PET-MAD-S 1.6 (machine-learned potential) gives HgSnSeTe (space group P4/mmm) a C44 of 14.12 GPa.